Crystal, Symmetry, Case, Method, Remark, Result
α-Al2O3, R-3c, "interstitial Co, net spin 0 μB at charge -1 and 1 μB at charge -2", DD-r²SCAN, a lower electronic state was found; from an extrapolated curve; such values missed their lab check, "relaxation energy in charge state -2, from the equilibrium geometry of charge state -1 3.30 eV"
4H-carborundum, -, "Si-site Mo, Si_k site, net magnetic moment 2 μB when the charge is 0 and 3 μB when it is -1", DD-r²SCAN, the spin is unsure, mass-weighted displacement ΔQ between charge states 0 and -1 0.79 amu^½ Å; maximum atomic displacement between charge states 0 and -1 0.06 angstrom
uncovered (0001) face of ruthenium, -, "band of the bend of OH bonded to three Ru (2 modes per cell) at the reacting site after the step H2O → OH* + H* (H2O dissociates at a bond to H), supercell cross-section 1.0 nm²", rev-vdW-DF2, not checked against measurements; the product may have lower forms, IR band intensity per simulation cell (electric field along the surface normal) 0.0 km/mol
a-InGaZnO₄ obtained at a quenching rate of 3 K ps⁻¹, -, "O atom (bonded to 2 In and 2 Ga; 2.11 Å from the defect) at an O vacancy holding two H (charge 0; as two H on metals; the missing O was bonded to 3 Ga; nearest metals Ga at 1.6 Å, Ga at 2.1 Å, Ga at 2.8 Å, Ga at 2.9 Å and Zn at 3.3 Å)", r²SCAN, such values missed their lab check; a learned potential made the glass; includes a lasting rearrangement of the glass, ¹⁷O quadrupole coupling constant (C_Q) -2.18 MHz; electric field gradient asymmetry parameter 0.34
gas-phase dissociation Ru(allyl)(cod) → Ru(cod) + allyl, -, "cod: 1,5-cyclooctadiene", B2GP-PLYP-D3(BJ)//ωB97X-D3(BJ), not checked against measurements, bond dissociation energy (BDE) at 0 K 2.77 eV
the reaction MoH2Cp2* + H* → MoHCp2* + H2* on Mo(110) precovered with 4.6 H per nm², -, 1.75 nm² cell, harmonic transition-state theory on RPBE//rev-vdW-DF2, "only an estimate, as no saddle converged; may be too fast, as any rise to the separated fragments isn't counted", "common logarithm of the rate constant of the forward reaction in s⁻¹ per site, at 200 °C and unit coverages -11.7; common logarithm of the rate constant of the forward reaction in s⁻¹ per site, at 300 °C and unit coverages -7.3; common logarithm of the rate constant of the forward reaction in s⁻¹ per site, at 400 °C and unit coverages -4.3"
amorphous SiO₂ with a surface OH density of 4.1 nm⁻², -, "etch step (*O)3SiF + HCl(g) + NH3(g) → (*O)2SiClF + *OH + NH3(g) (HCl breaking the Si-O back bond, with NH3 as the proton's relay), reacting Si: initial d(Si-F) = 1.58 Å, d(Si-O) = 1.60, 1.61, 1.63 Å, 1.63 Å bond broken, 1.45 nm² supercell", r²SCAN+rVV10, "one patch of a glass that a learned potential made; one site of one small amorphous model; the reference surface relaxed to a lower form; the surface is metastable, as it has a lower form", "dipole moment change Δμz per cell (z pointing out of the surface, after minus before the step, any volatile product removed) -0.10 e Å"
gaseous [ScPh3]2, -, -, PBE0-D3(BJ), -, μ 0.99 D; E_HOMO -6.58 eV; computed ε_LUMO − ε_HOMO 4.42 eV; zero-point energy (ZPE) 1420.7 kJ mol⁻¹; standard molar entropy at 298 K 915 J/(mol K); strongest IR band position (harmonic) 721 cm⁻¹